| Compound | Space group | System | Functional | Remark | Result |
|---|---|---|---|---|---|
| interstitial H near the interface of h-BN on monolayer MoS2 | - | 3.6 Å into the h-BN from interface 2, bonded to 1 N at charge +1, bonded to 2 B at charge -1 | HISS | one site in one model; shallow levels aren't counted; includes a wider rearrangement of the stack | thermodynamically stable charge state over the entire 1L-MoS₂ band gap 1 e |
| a-InGaZnO (In:Ga:Zn = 4:2:3) | - | O atom (neighbours Ga at 1.78 Å (which has 4 O), In at 2.05 Å (5 O)), pristine, quenched model 4, 1 eV broadening, energies calibrated against the measured ZnO peak | LAK with a full core hole on r2SCAN geometries | such values missed their lab check; a learned potential made the glass | photon energy at which the O K-edge absorption cross section first reaches 0.25 Mb 530.96 eV; absorption-weighted mean photon energy ⟨E⟩ at the O K edge from 528 to 548 eV 538.22 eV; O K-edge NEXAFS peak position (1st of 4) 533.6 eV; photon energy of O K-edge absorption peak 2 of 4 536.9 eV; O K-edge absorption peak energy (3rd of 4 peaks) 540.9 eV; oxygen K-edge absorption peak energy (4th of 4 peaks) 545.0 eV |
| amorphous InGaZnO₄ quenched at 3 K/ps | - | O atom (bonded to 3 In and 1 Zn; 2.60 Å from the defect) at interstitial H (charge -1; as H on metal; nearest metals Zn at 1.7 Å, Zn at 1.9 Å, In at 2.2 Å, Ga at 2.7 Å and Ga at 3.1 Å) | DFT (r2SCAN) | such values missed their lab check; a learned potential made the glass; usually not the lowest form at this charge; includes a lasting rearrangement of the glass | nuclear quadrupole coupling constant C_Q of ¹⁷O -2.45 MHz; η (EFG) 0.36 |
| pair of neutral Cu and Rb atoms in vacuum | - | lowest-energy state found, zero impact parameter, as a function of c.m. collision energy | scalar-relativistic PBE0 | not checked against measurements | internuclear separation at closest approach for E = 1000 eV 0.594 angstrom; internuclear separation at closest approach for E = 3000 eV 0.4129 angstrom |
| pair of neutral Cu and Rh atoms in vacuum | - | lowest-lying state found, measured from the free-atom dissociation limit | scalar-relativistic ωB97M-V | not checked against measurements | interaction energy at a separation of 0.7 Å 576.8 eV; interaction energy at a separation of 0.8 Å 335.9 eV; interaction energy at a separation of 0.9 Å 204.2 eV; interaction energy at a separation of 1 Å 126.3 eV; interaction energy at a separation of 1.1 Å 78.23 eV; interaction energy at a separation of 1.2 Å 48.25 eV |
| amorphous HfO2 with 6.7 OH per nm² | - | reaction O-H* + HfCpCl3 → O-HfCl3* + CpH (HfCpCl3 = trichloro(cyclopentadienyl)hafnium) at a full inhibitor layer of bis(dimethylamino)dimethylsilane (bound by SiMe2(NMe2)2 + H* → SiC4H12N* + C2H7N; 1.7 per nm²), 1.19 nm² cell | optB88-vdW//r2SCAN+rVV10 | not checked against measurements; one patch of a glass that a learned potential made | transition-state energy relative to the separated reactants 0.56 eV; activation energy from the adsorbed state 1.29 eV; transition-state energy difference between the inhibited and uninhibited surfaces (inhibited − uninhibited, each at its best site) 1.72 eV; reaction energy before product desorption, relative to the separated reactants -1.08 eV; overall energy change of reaction from isolated reactants to isolated products -0.37 eV |
| IrF₆_ads + BH₂_ads → IrF₅_ads + BH₂F_ads over Ir(211) | - | - | optB88-vdW//rev-vdW-DF2 | this method puts whole depositions too far uphill; a bond is so stretched that an adsorbate may be little more than its pieces | ΔE_rxn (species adsorbed separately) -1.54 eV |
| the reaction Ru(C6H6)(chd)* → Ru(chd)* + C6H6* on Ru(10-15) | - | chd: 1,3-cyclohexadiene | rev-vdW-DF2 | this method missed its lab check; no saddle, as the path falls straight to the products | barrier along the proposed path, relative to the adsorbed reactant 0.12 eV; apparent barrier along the proposed path, referenced to the gas-phase reactant -3.96 eV |
| N DB with two Si back bonds and one Ga back bond near the Si₃N₄/GaN interfaces on the polar faces | - | 1.3 Å into the amorphous Si3N4 from interface 1, the Ga face, (0001), of GaN against Si3N4, total charge 0, reaction: N-H + H′2 → N-H′ + HH′ | hybrid DFT (HSE06) | one path at one site in one model; an end point may not be fully relaxed; more than one step, with one saddle converged; not checked against measurements | forward barrier height 1.23 eV |
| gas-phase dissociation SnF4(SMe2)⁺ (in loosely held pieces) → SnF4⁺ + Me2S | - | - | ωB97M-V//ωB97X-D3(BJ) | not checked against measurements | dissociation energy at 0 K 5.73 eV |
| a-InGaZnO (In:Ga:Zn = 10:1:1) | - | O atom (neighbours In at 2.10 Å (which has 6 O), In at 2.19 Å (6 O), In at 2.26 Å (6 O), In at 2.37 Å (6 O)), pristine, quenched model 1, 1 eV broadening, energies calibrated against the measured ZnO peak | r2SCAN with a full core hole | such values missed their lab check; a learned potential made the glass | photon energy at which the O K-edge absorption cross section first reaches 0.25 Mb 531.45 eV; absorption-weighted mean photon energy ⟨E⟩ at the O K edge from 528 to 548 eV 537.93 eV; O K-edge NEXAFS peak position (1st of 2) 533.4 eV; photon energy of O K-edge absorption peak 2 of 2 538.0 eV |
| substitutional Zn at a top-layer Al site of the Al/Ir-terminated IrAl(110) surface | - | - | r2SCAN+rVV10 on rescaled rev-vdW-DF2 geometries | the same calculation in rev-vdW-DF2 missed its lab check on pure metals | substitution energy of Zn for Al relative to bulk Zn and bulk Al 1.24 eV; energy of segregation from the corresponding site 4.4 Å deep to this site (negative if favorable) -0.15 eV |
| SiH adsorbed on Co/Si-terminated CoSi(100) | - | supercell area of 1.17 nm² | optB88-vdW//rev-vdW-DF2 | not checked against measurements; a forced packing, past saturation | average formation energy per adsorbate at a coverage of 15.4 nm⁻², relative to gas-phase SiH₄ and H₂ 0.03 eV |
| N on O's site in amorphous In-Ga-Zn oxide (In:Ga:Zn = 5:1:3) | - | at an O site originally bonded to Zn at 1.99 Å, In at 2.05 Å, In at 2.09 Å | DFT (r2SCAN) | a learned potential made the glass; not checked against measurements, and a related check on crystals missed; a single hole may be bound too weakly; one site in one model; in a larger cell the conduction band may take its electrons | (0/-) CTL below the CBM -0.32 eV; (0/-) CTL above the VBM 1.40 eV |
| gaseous SOF3 | - | name: trifluorooxosulfur | CCSD(T)//ωB97X-D3(BJ) | - | adiabatic EA 4.34 eV |
| CNb | Fm3̄m | neutral V_Nb, chemical-potential range limited by precipitation of the pure elements or by vacancies forming spontaneously, without other compounds as competing phases | DFT (r2SCAN) | not checked against measurements | formation energy in the Nb-rich limit 3.11 eV; formation energy in the C-rich limit 3.04 eV |